Relaxed structures from a DFT study of N on O's site near the interface of Al2SiO5 on GaN(0001)

They can include metastable forms and reference structures, such as a clean host or a free molecule. Learned potentials proposed many of the starting structures, and made any amorphous part.

A periodic cell (Al30Ga75H4N76O75Si15, charge +3), relaxed in r2SCAN:
275
Lattice="11.4785 0 0 -0.4415 11.47 0 0.5053 -0.5656 23.5528" pbc="T T T"
N 3.6 0.943 0.036
N 1.003 10.159 0.033
N 0.485 1.684 0.06
N 2.714 3.985 0.087
N 8.087 5.572 0.08
N 10.291 7.868 0.056
N 7.25 8.631 0.051
N 9.393 10.893 0.075
Ga 8.468 0.743 0.484
Ga 5.397 1.512 0.494
Ga 7.586 3.753 0.548
Ga 3.651 7.552 0.542
Ga 10.7 3.02 0.646
Ga 4.525 4.535 0.575
Ga 1.435 5.316 0.628
Ga 9.888 6.03 0.605
Ga 6.711 6.85 0.623
Ga 0.595 8.353 0.645
Ga 5.861 9.856 0.564
Ga 2.822 10.576 0.589
Ga 2.258 2.213 0.684
Ga 8.952 9.103 0.719
Ga -0.32 11.4 0.71
N 8.483 0.701 2.479
N 5.411 1.462 2.492
N 7.612 3.754 2.53
N 3.631 7.575 2.543
N 5.859 9.894 2.538
N 2.308 2.207 2.617
N 10.706 2.992 2.6
N 4.529 4.511 2.564
N 1.443 5.309 2.587
N 9.842 6.054 2.571
N 6.738 6.826 2.588
N 0.577 8.346 2.587
N 8.96 9.116 2.642
N 2.769 10.633 2.56
N -0.333 11.394 2.635
Ga 6.731 0.198 3.158
Ga 3.654 0.938 3.185
Ga 0.546 1.712 3.242
Ga 8.929 2.474 3.159
Ga 5.849 3.242 3.159
Ga 2.764 4.01 3.181
Ga 11.158 4.781 3.204
Ga 8.064 5.545 3.165
Ga 4.962 6.304 3.159
Ga 1.897 7.076 3.227
Ga 10.289 7.832 3.218
Ga 7.171 8.61 3.196
Ga 4.091 9.354 3.171
Ga 1.014 10.129 3.222
Ga 9.364 10.913 3.214
N 6.735 0.185 5.14
N 8.946 2.462 5.137
N 8.069 5.541 5.144
N 4.963 6.301 5.138
N 3.64 0.942 5.166
N 0.563 1.702 5.203
N 5.855 3.239 5.171
N 2.76 3.997 5.16
N 11.16 4.769 5.166
N 1.885 7.069 5.189
N 10.281 7.842 5.177
N 7.169 8.602 5.165
N 4.083 9.36 5.154
N 0.998 10.133 5.181
N 9.376 10.902 5.174
Ga 5.4 1.435 5.743
Ga 7.65 3.755 5.716
Ga 4.51 4.535 5.736
Ga 6.724 6.81 5.75
Ga 11.585 -0.082 5.817
Ga 8.495 0.69 5.786
Ga 2.327 2.224 5.813
Ga 10.714 2.982 5.766
Ga 1.448 5.276 5.784
Ga 9.841 6.054 5.759
Ga 3.659 7.576 5.787
Ga 0.569 8.356 5.801
Ga 8.938 9.11 5.779
Ga 5.842 9.87 5.78
Ga 2.759 10.626 5.802
N 10.72 2.973 7.731
N 7.659 3.746 7.747
N 9.849 6.051 7.724
N 6.717 6.792 7.721
N 8.934 9.099 7.75
N 11.571 -0.091 7.802
N 8.491 0.681 7.759
N 5.386 1.455 7.761
N 2.328 2.229 7.81
N 4.527 4.513 7.762
N 1.46 5.261 7.751
N 3.67 7.55 7.758
N 0.58 8.369 7.765
N 5.833 9.872 7.757
N 2.748 10.628 7.785
Ga 5.872 3.244 8.046
Ga 8.983 2.442 8.348
Ga 11.163 4.756 8.319
Ga 8.075 5.571 8.292
Ga 1.888 7.058 8.335
Ga 10.291 7.847 8.337
Ga 7.165 8.573 8.343
Ga 6.721 0.188 8.364
Ga 3.624 0.925 8.421
Ga 0.546 1.694 8.383
Ga 2.78 4.016 8.439
Ga 4.981 6.278 8.417
Ga 4.064 9.338 8.385
Ga 9.356 10.865 8.422
Ga 0.99 10.14 8.458
N 6.673 0.21 10.306
N 9.033 2.43 10.329
N 11.129 4.744 10.288
N 8.102 5.607 10.262
N 1.877 7.045 10.272
N 10.321 7.853 10.292
N 7.145 8.533 10.293
N 3.566 0.893 10.397
N 0.537 1.676 10.357
N 2.758 4.05 10.445
N 4.985 6.258 10.395
N 4.043 9.328 10.363
N 9.29 10.857 10.42
N 0.953 10.159 10.505
Ga 7.955 3.868 10.841
Ga 9.884 6.101 10.823
Ga 5.847 9.831 10.839
Ga 2.284 2.232 10.933
Ga 1.354 5.314 10.925
Ga 0.593 8.318 10.935
Ga 8.41 0.693 10.986
Ga 10.766 2.973 10.962
Ga 6.732 6.782 10.988
Ga 3.606 7.575 10.972
Ga 8.902 9.022 11.003
Ga 11.472 -0.066 11.056
Ga 5.259 1.22 11.128
N 6.144 2.99 11.078
Ga 2.751 10.567 11.144
Ga 4.09 4.987 11.513
N 6.79 3.131 12.159
H 8.903 8.579 12.468
O 3.523 6.615 12.629
O 5.971 10.179 12.585
O 9.865 5.779 12.694
O 1.099 8.048 12.725
O 2.108 2.14 12.784
O 1.156 5.32 12.842
O 6.91 6.388 12.828
O 11.034 0.362 12.922
O 8.199 0.944 12.867
O 10.978 3.122 12.88
O 3.257 10.363 12.91
O 5.096 1.379 12.992
O 4.203 4.012 13.081
Al 11.109 4.769 13.505
Al 0.514 1.778 13.57
Al 3.646 2.144 13.743
Al 8.422 5.912 13.668
Al 6.703 1.438 13.763
Al 2.135 6.487 13.764
Al 9.471 0.176 13.889
O 8.109 10.053 14.041
Si 0.571 8.652 14.142
Si 6.436 9.998 14.068
O 10.489 8.709 14.291
Si 2.781 10.716 14.402
Al 6.323 7.03 14.505
O 1.303 10.025 14.469
Si 4.285 4.644 14.61
O 3.072 0.804 14.703
O 5.858 8.662 14.737
O 8.739 4.587 14.754
O 8.107 7.217 14.817
O 6.442 -0.139 14.939
O 6.978 2.541 15.018
O 5.515 5.575 14.953
O 1.148 7.382 15.039
Al 8.931 8.761 14.972
O 2.942 5.452 15.127
O 0.626 1.819 15.253
O 4.009 3.144 15.26
O 11.177 5.176 15.269
O 9.578 0.798 15.445
O 3.603 10.305 15.822
Si 9.713 4.734 16.001
Al 0.094 6.696 16.456
O 8.872 9.519 16.46
Al 5.637 -0.32 16.619
Al 1.117 0.886 16.575
Si 6.658 2.508 16.566
O 5.311 1.539 16.822
O 10.036 3.343 16.797
O 0.8 10.631 16.828
Al 3.609 2.442 16.94
O 9.669 6.1 16.922
Al 9.488 1.412 17.017
O 1.803 3.504 17.039
Al 2.78 5.066 17.067
O 6.602 3.958 17.209
O 11.174 8.183 17.264
O 2.703 0.999 17.394
Al 2.681 10.659 17.408
O 7.754 1.653 17.478
O 1.452 6.188 17.462
O 6.698 6.813 17.612
O 6.558 10.212 17.63
Al 11.681 3.251 17.666
O 3.878 6.628 17.692
O 4.033 3.936 17.842
Si 8.18 9.818 17.839
O 11.312 1.415 17.866
Si 0.381 9.454 17.889
Al 8.396 6.753 18.215
O 2.013 9.08 18.158
O 4.246 10.839 18.182
O 9.322 -0.162 18.312
Si 5.339 6.945 18.473
Al 2.409 7.363 18.468
Al 5.62 4.139 18.637
O 8.395 8.488 18.744
O 11.257 4.175 19.06
O 11.195 10.193 19.123
O 5.024 8.363 19.186
Al 5.479 10.11 19.19
Al 10.773 0.192 19.262
O 8.777 5.34 19.259
Al 7.551 1.727 19.365
O 9.153 2.577 19.407
O 5.455 5.665 19.53
O 6.216 2.825 19.623
Si 9.737 4.125 19.639
O 7.08 0.072 19.918
O 2.072 6.992 20.066
O 10.697 0.935 20.903
O 5.353 10.044 21.069
O 1.729 -0.359 21.27
O 7.672 1.956 21.326
O 1.423 2.598 21.306
O 10.136 3.829 21.257
O 2.343 4.751 21.312
O 9.39 7.338 21.28
O 8.05 9.887 21.326
O 4.622 2.616 21.409
O 6.361 7.541 21.35
O 0.239 8.666 21.438
O 2.941 9.07 21.361
Al 9.446 2.161 21.537
Si 6.25 2.938 21.512
O 6.694 4.486 21.485
Al 5.696 5.91 21.506
O 0.269 6.034 21.462
Si 2.448 6.377 21.501
O 4.076 6.71 21.491
Si 6.756 10.824 21.467
Al 0.47 4.257 21.596
Al 4.618 8.474 21.566
Al 7.94 8.173 21.706
Al 0.847 1.016 21.756
Al 3.065 3.225 21.788
Si 10.876 7.335 21.845
Si 1.524 9.612 21.804
H 4.061 0.38 22.567
H 8.554 5.019 22.612
H 9.907 10.247 22.608
N 7.186 -0.325 23.25
N 9.478 1.956 23.432
N 6.332 2.707 23.418
N 2.332 6.543 23.371
N 11.703 4.189 23.524
N 5.491 5.738 23.533
N 4.639 8.76 23.512

A periodic cell (Al30Ga75H4N76O75Si15, charge +4, net moment 1 μB), relaxed in r2SCAN:
275
Lattice="11.4785 0 0 -0.4415 11.47 0 0.5053 -0.5656 23.5528" pbc="T T T"
N 3.596 0.928 0.041
N 0.996 10.142 0.04
N 0.48 1.669 0.07
N 2.709 3.969 0.092
N 8.082 5.554 0.092
N 10.284 7.85 0.062
N 7.246 8.616 0.062
N 9.389 10.877 0.087
Ga 8.464 0.721 0.503
Ga 5.392 1.497 0.498
Ga 7.579 3.74 0.569
Ga 4.521 4.518 0.575
Ga 1.426 5.298 0.63
Ga 9.885 6.012 0.61
Ga 6.709 6.834 0.631
Ga 3.646 7.535 0.55
Ga 0.587 8.336 0.649
Ga 5.855 9.838 0.571
Ga 2.815 10.559 0.592
Ga 2.254 2.198 0.687
Ga 10.703 3.005 0.666
Ga 8.95 9.086 0.728
Ga -0.324 11.384 0.72
N 8.483 0.683 2.495
N 5.408 1.444 2.499
N 7.609 3.738 2.549
N 5.855 9.874 2.544
N 2.301 2.192 2.62
N 10.704 2.976 2.62
N 4.526 4.493 2.569
N 1.437 5.292 2.593
N 9.839 6.036 2.583
N 6.738 6.808 2.599
N 3.627 7.558 2.552
N 0.572 8.329 2.595
N 2.764 10.613 2.564
N -0.335 11.38 2.647
N 8.959 9.099 2.653
Ga 6.73 0.177 3.156
Ga 3.645 0.92 3.178
Ga 8.927 2.458 3.169
Ga 5.844 3.224 3.163
Ga 2.759 3.993 3.18
Ga 11.156 4.766 3.215
Ga 8.063 5.529 3.175
Ga 4.959 6.288 3.159
Ga 1.893 7.058 3.229
Ga 10.286 7.815 3.223
Ga 7.17 8.593 3.201
Ga 4.087 9.338 3.172
Ga 1.011 10.112 3.227
Ga 9.364 10.895 3.223
Ga 0.546 1.696 3.253
N 6.743 0.158 5.136
N 4.964 6.289 5.142
N 3.626 0.921 5.155
N 0.562 1.689 5.222
N 8.945 2.448 5.157
N 5.852 3.218 5.18
N 2.755 3.98 5.163
N 11.159 4.752 5.184
N 8.069 5.522 5.163
N 1.883 7.052 5.196
N 10.28 7.825 5.188
N 7.173 8.583 5.175
N 4.082 9.345 5.162
N 0.994 10.117 5.191
N 9.378 10.886 5.189
Ga 5.392 1.398 5.71
Ga 7.643 3.737 5.721
Ga 4.505 4.522 5.729
Ga 11.585 -0.096 5.825
Ga 8.495 0.672 5.786
Ga 2.331 2.209 5.817
Ga 10.713 2.967 5.778
Ga 1.45 5.26 5.789
Ga 9.842 6.039 5.765
Ga 6.722 6.795 5.751
Ga 3.657 7.56 5.786
Ga 0.568 8.338 5.801
Ga 8.94 9.095 5.785
Ga 5.843 9.849 5.778
Ga 2.757 10.611 5.8
N 5.377 1.392 7.687
N 4.525 4.504 7.744
N 9.853 6.038 7.74
N 6.721 6.78 7.734
N 11.57 -0.099 7.82
N 8.495 0.669 7.777
N 2.338 2.216 7.832
N 10.715 2.958 7.762
N 7.643 3.727 7.782
N 1.462 5.249 7.764
N 3.67 7.537 7.763
N 0.58 8.354 7.771
N 8.939 9.089 7.766
N 5.84 9.848 7.767
N 2.746 10.61 7.794
Ga 5.839 3.181 8.003
Ga 6.715 0.174 8.333
Ga 8.974 2.43 8.34
Ga 11.17 4.746 8.328
Ga 8.079 5.56 8.277
Ga 1.89 7.048 8.339
Ga 10.296 7.838 8.34
Ga 7.173 8.558 8.346
Ga 3.643 0.906 8.413
Ga 0.556 1.685 8.396
Ga 2.79 4.013 8.449
Ga 4.981 6.264 8.412
Ga 4.068 9.323 8.377
Ga 0.988 10.126 8.449
Ga 9.358 10.854 8.435
N 5.563 3.067 10.108
N 6.7 0.2 10.287
N 11.141 4.739 10.302
N 8.13 5.619 10.283
N 1.883 7.05 10.282
N 10.334 7.856 10.303
N 7.171 8.521 10.315
N 3.589 0.869 10.416
N 0.55 1.683 10.378
N 8.998 2.432 10.408
N 4.992 6.29 10.399
N 4.058 9.332 10.37
N 2.772 4.067 10.467
N 0.941 10.153 10.507
N 9.293 10.858 10.451
Ga 7.951 3.876 10.781
Ga 9.918 6.105 10.83
Ga 5.872 9.79 10.834
Ga 2.318 2.241 10.937
Ga 1.373 5.315 10.935
Ga 0.601 8.313 10.95
Ga 8.408 0.67 11.038
Ga 10.788 2.982 10.995
N 5.978 3.669 11.031
Ga 6.741 6.778 11
Ga 3.611 7.58 10.974
Ga 8.927 9.015 11.025
Ga 11.479 -0.06 11.064
Ga 2.718 10.533 11.13
Ga 5.26 0.909 11.239
Ga 4.114 5.013 11.544
H 8.908 8.534 12.484
O 6.017 10.372 12.553
O 9.905 5.781 12.699
O 3.547 6.665 12.65
O 1.14 8.112 12.746
O 2.187 2.138 12.793
O 6.955 6.339 12.834
O 11.06 0.391 12.921
O 8.232 1.023 12.911
O 5.33 1.676 12.894
O 11.041 3.138 12.904
O 1.185 5.373 12.855
O 3.37 10.476 12.872
O 4.17 4.082 13.14
Al 11.159 4.791 13.521
Al 0.585 1.781 13.56
Al 3.75 2.279 13.724
Al 8.484 5.957 13.685
Al 2.145 6.558 13.78
Al 9.525 0.221 13.912
Al 6.76 1.31 13.901
Si 6.469 10.007 14.025
O 8.131 10.093 14.012
Si 0.622 8.76 14.156
O 10.54 8.884 14.291
O 1.389 10.142 14.407
Si 2.89 10.786 14.386
Al 6.362 7.031 14.486
O 5.847 8.656 14.582
O 3.377 0.877 14.665
Si 4.273 4.722 14.667
O 8.748 4.614 14.761
O 8.146 7.278 14.798
O 6.445 -0.171 14.958
O 6.966 2.557 15.019
O 5.522 5.628 14.989
Al 8.977 8.82 14.97
O 1.153 7.473 15.061
O 0.734 1.735 15.229
O 2.929 5.522 15.161
O 4.032 3.221 15.305
O 11.19 5.22 15.274
O 9.59 0.838 15.473
O 3.624 10.298 15.83
Si 9.729 4.755 16.009
Al 0.104 6.723 16.469
O 8.83 9.57 16.451
Al 1.075 0.849 16.617
Si 6.632 2.522 16.575
Al 5.623 -0.314 16.669
O 5.295 1.537 16.82
O 10.067 3.358 16.784
O 0.784 10.591 16.813
Al 3.583 2.44 16.935
O 9.664 6.111 16.928
O 1.789 3.51 17.031
Al 9.472 1.447 17.059
Al 2.77 5.069 17.109
O 6.563 3.968 17.215
O 11.134 8.188 17.285
O 2.687 0.976 17.366
Al 2.668 10.639 17.407
O 7.723 1.647 17.465
O 1.443 6.201 17.484
O 6.697 6.823 17.623
O 6.534 10.216 17.648
Al 11.687 3.258 17.697
O 3.871 6.613 17.717
O 11.306 1.418 17.879
O 4 3.913 17.889
Si 0.364 9.447 17.909
Si 8.162 9.832 17.85
Al 8.394 6.753 18.232
O 1.997 9.071 18.175
O 4.219 10.837 18.207
O 9.299 -0.148 18.334
Si 5.338 6.939 18.488
Al 2.412 7.364 18.5
Al 5.596 4.126 18.661
O 8.397 8.496 18.736
O 11.262 4.171 19.093
O 11.186 10.212 19.13
O 5.007 8.358 19.193
Al 5.454 10.106 19.217
Al 10.747 0.196 19.289
O 9.16 2.565 19.316
O 8.777 5.329 19.26
Al 7.557 1.719 19.373
O 5.458 5.659 19.542
O 6.222 2.816 19.632
Si 9.725 4.103 19.639
O 7.062 0.071 19.937
O 2.058 6.981 20.09
O 10.683 0.93 20.928
O 5.345 10.032 21.086
O 1.716 -0.377 21.277
O 7.698 1.968 21.317
O 1.42 2.581 21.306
O 10.11 3.79 21.255
O 2.333 4.738 21.318
O 9.378 7.331 21.282
O 8.044 9.877 21.329
O 4.626 2.622 21.413
O 6.354 7.535 21.358
O 0.233 8.646 21.443
O 2.936 9.059 21.37
Si 6.257 2.935 21.516
O 6.703 4.482 21.493
Al 5.698 5.9 21.518
O 0.236 6.006 21.463
Si 2.452 6.36 21.517
O 4.075 6.694 21.5
Si 6.75 10.81 21.479
Al 9.45 2.138 21.603
Al 0.457 4.238 21.588
Al 4.612 8.46 21.581
Al 7.933 8.164 21.718
Al 0.846 1.002 21.768
Al 3.061 3.213 21.791
Si 10.864 7.316 21.847
Si 1.515 9.594 21.811
H 4.056 0.362 22.572
H 8.545 4.997 22.624
H 9.903 10.231 22.62
N 7.184 -0.338 23.259
N 6.334 2.691 23.42
N 2.325 6.525 23.378
N 9.473 1.938 23.475
N 11.695 4.168 23.526
N 5.489 5.723 23.543
N 4.633 8.743 23.522

A periodic cell (Al30Ga75H4N76O75Si15, charge +2, net moment 1 μB), relaxed in r2SCAN:
275
Lattice="11.4785 0 0 -0.4415 11.47 0 0.5053 -0.5656 23.5528" pbc="T T T"
N 3.602 0.932 0.036
N 7.25 8.622 0.046
N 1.004 10.145 0.036
N 0.486 1.672 0.061
N 2.714 3.972 0.088
N 8.09 5.562 0.081
N 10.292 7.856 0.059
N 9.393 10.883 0.075
Ga 8.469 0.732 0.49
Ga 5.398 1.505 0.497
Ga 3.654 7.541 0.539
Ga 7.585 3.744 0.553
Ga 4.528 4.523 0.575
Ga 1.435 5.302 0.628
Ga 9.891 6.018 0.608
Ga 6.713 6.84 0.621
Ga 0.596 8.34 0.648
Ga 5.859 9.845 0.562
Ga 2.827 10.561 0.586
Ga 2.26 2.2 0.686
Ga 10.703 3.008 0.65
Ga 8.951 9.091 0.719
Ga -0.318 11.387 0.711
N 8.488 0.689 2.483
N 5.416 1.45 2.492
N 7.617 3.744 2.533
N 3.637 7.561 2.542
N 5.863 9.882 2.536
N 2.313 2.194 2.618
N 10.711 2.98 2.601
N 4.533 4.499 2.563
N 1.449 5.296 2.587
N 9.847 6.043 2.574
N 6.743 6.814 2.588
N 0.582 8.332 2.588
N 8.965 9.102 2.641
N 2.775 10.618 2.557
N -0.328 11.379 2.634
Ga 6.735 0.185 3.162
Ga 3.661 0.922 3.187
Ga 0.55 1.697 3.241
Ga 8.933 2.464 3.164
Ga 5.853 3.23 3.162
Ga 2.771 3.998 3.186
Ga 11.165 4.77 3.206
Ga 8.069 5.534 3.173
Ga 4.967 6.292 3.164
Ga 1.905 7.064 3.23
Ga 10.295 7.821 3.224
Ga 7.175 8.597 3.201
Ga 4.097 9.34 3.174
Ga 1.022 10.114 3.227
Ga 9.37 10.898 3.216
N 6.742 0.172 5.14
N 8.954 2.454 5.138
N 4.972 6.286 5.142
N 3.652 0.922 5.162
N 0.567 1.686 5.196
N 5.864 3.226 5.162
N 2.771 3.983 5.163
N 11.174 4.757 5.163
N 8.078 5.53 5.15
N 1.897 7.057 5.187
N 10.294 7.83 5.181
N 7.177 8.589 5.166
N 4.094 9.343 5.152
N 1.009 10.116 5.183
N 9.385 10.886 5.172
Ga 5.409 1.428 5.749
Ga 7.652 3.742 5.726
Ga 11.595 -0.1 5.82
Ga 8.504 0.677 5.785
Ga 2.334 2.202 5.803
Ga 10.725 2.973 5.768
Ga 4.525 4.518 5.751
Ga 1.461 5.268 5.791
Ga 9.855 6.04 5.764
Ga 6.73 6.8 5.763
Ga 3.669 7.562 5.8
Ga 0.584 8.338 5.818
Ga 8.946 9.096 5.786
Ga 5.849 9.856 5.79
Ga 2.773 10.606 5.811
N 8.507 0.671 7.749
N 10.738 2.97 7.728
N 7.667 3.737 7.746
N 9.873 6.036 7.721
N 6.725 6.785 7.732
N 11.582 -0.112 7.796
N 5.397 1.446 7.753
N 2.331 2.194 7.784
N 4.543 4.497 7.771
N 1.479 5.257 7.751
N 3.683 7.537 7.762
N 0.603 8.346 7.781
N 8.945 9.084 7.751
N 5.841 9.859 7.76
N 2.766 10.599 7.786
Ga 5.886 3.229 8.104
Ga 9.001 2.434 8.337
Ga 11.192 4.751 8.342
Ga 8.098 5.566 8.287
Ga 10.306 7.834 8.345
Ga 6.734 0.177 8.36
Ga 3.635 0.899 8.412
Ga 0.55 1.675 8.379
Ga 2.778 3.98 8.408
Ga 4.982 6.273 8.441
Ga 1.919 7.044 8.388
Ga 7.174 8.569 8.362
Ga 4.08 9.312 8.429
Ga 9.366 10.852 8.424
Ga 1.006 10.125 8.472
N 8.141 5.598 10.242
N 6.688 0.225 10.288
N 0.522 1.66 10.347
N 9.037 2.442 10.307
N 11.201 4.746 10.309
N 1.927 7.031 10.327
N 10.334 7.843 10.287
N 7.151 8.537 10.312
N 3.589 0.864 10.375
N 2.784 3.97 10.385
N 4.984 6.214 10.424
N 4.068 9.277 10.391
N 9.295 10.851 10.414
N 0.97 10.153 10.502
Ga 7.894 3.847 10.772
Ga 9.922 6.084 10.827
Ga 2.281 2.174 10.906
N 5.908 3.187 10.95
Ga 0.61 8.306 10.942
Ga 5.848 9.848 10.877
Ga 8.421 0.702 10.973
Ga 10.774 2.985 10.963
Ga 1.468 5.285 10.968
Ga 6.748 6.764 10.954
Ga 8.917 9.015 11.011
Ga 11.476 -0.081 11.062
Ga 5.292 1.3 11.055
Ga 3.653 7.512 11.135
Ga 2.788 10.541 11.149
Ga 4.444 4.538 11.205
N 6.759 3.259 12.108
H 8.968 8.617 12.487
O 5.977 10.324 12.587
O 9.894 5.796 12.701
O 0.973 8.098 12.745
O 8.237 1.041 12.841
O 2.11 2.097 12.759
O 6.947 6.379 12.772
O 11.01 0.383 12.911
O 5.118 1.465 12.929
O 11.027 3.165 12.878
O 1.241 5.391 12.871
O 3.603 7.026 12.906
O 3.256 10.399 12.921
O 4.095 4.102 13.008
Al 6.765 1.84 13.491
Al 11.182 4.822 13.493
Al 0.515 1.78 13.556
Al 3.656 2.171 13.71
Al 8.435 5.939 13.665
Al 2.18 6.613 13.817
Al 9.436 0.207 13.895
O 8.077 10.104 14.03
Si 6.386 10.071 14.085
Si 0.519 8.727 14.166
Al 6.258 7.045 14.367
O 10.449 8.769 14.398
O 1.258 10.117 14.438
Si 2.773 10.745 14.408
Si 4.242 4.704 14.535
O 5.835 8.67 14.638
O 3.149 0.84 14.714
O 8.721 4.603 14.745
O 8.055 7.239 14.784
O 5.513 5.578 14.887
O 6.982 2.546 15.002
Al 8.848 8.793 14.972
O 6.404 -0.195 15.066
O 1.131 7.473 15.076
O 0.651 1.805 15.236
O 4.002 3.195 15.204
O 2.931 5.498 15.152
O 11.169 5.218 15.262
O 9.615 0.806 15.456
O 3.529 10.283 15.847
Si 9.703 4.756 15.982
Si 6.617 2.493 16.538
Al 11.555 6.734 16.458
O 8.779 9.505 16.483
Al 5.591 -0.329 16.636
Al 1.066 0.855 16.569
O 5.264 1.551 16.817
O 10.03 3.361 16.775
O 0.75 10.604 16.846
Al 3.565 2.445 16.872
O 9.643 6.112 16.915
Al 9.457 1.425 17.017
O 1.785 3.52 16.995
Al 2.77 5.079 17.037
O 6.577 3.941 17.196
O 2.655 1 17.376
O 11.132 8.167 17.356
Al 2.637 10.658 17.415
O 7.718 1.64 17.46
O 1.436 6.197 17.457
Al 11.674 3.256 17.633
O 3.863 6.638 17.713
O 6.682 6.818 17.684
O 6.515 10.182 17.714
O 4.002 3.928 17.817
O 11.282 1.419 17.855
Si 0.349 9.451 17.937
Si 8.138 9.806 17.881
Al 8.391 6.755 18.229
O 1.982 9.083 18.199
O 4.2 10.838 18.204
O 9.287 -0.164 18.334
Si 5.311 6.938 18.516
Al 2.384 7.361 18.476
Al 5.584 4.123 18.614
O 8.397 8.482 18.788
O 11.264 4.154 19.052
Al 5.431 10.107 19.215
O 11.178 10.221 19.162
Al 10.742 0.212 19.26
Al 7.541 1.728 19.349
O 8.789 5.334 19.263
O 4.972 8.346 19.262
O 9.15 2.566 19.364
O 5.413 5.632 19.55
O 6.217 2.836 19.627
Si 9.74 4.107 19.622
O 7.046 0.095 19.947
O 2.065 6.976 20.078
O 10.691 0.937 20.912
O 5.342 10.043 21.09
O 10.135 3.806 21.244
O 1.735 -0.37 21.283
O 7.686 1.974 21.323
O 1.426 2.584 21.307
O 2.336 4.74 21.319
O 9.387 7.335 21.287
O 6.363 7.522 21.347
O 8.038 9.888 21.326
O 4.628 2.623 21.412
O 0.239 8.652 21.442
O 2.938 9.053 21.365
Si 6.26 2.942 21.501
O 6.714 4.486 21.497
Al 5.696 5.892 21.504
O 0.25 6.014 21.461
Si 2.451 6.364 21.507
O 4.075 6.691 21.505
Al 4.62 8.454 21.537
Si 6.746 10.826 21.473
Al 9.447 2.152 21.554
Al 0.466 4.243 21.59
Al 7.936 8.171 21.695
Al 0.846 1.004 21.756
Al 3.066 3.215 21.788
Si 10.873 7.322 21.847
Si 1.524 9.598 21.808
H 4.063 0.368 22.567
H 8.555 5.007 22.613
H 9.906 10.238 22.609
N 7.186 -0.33 23.256
N 9.479 1.946 23.444
N 6.335 2.698 23.418
N 2.329 6.529 23.373
N 11.703 4.175 23.523
N 5.493 5.725 23.535
N 4.641 8.745 23.503
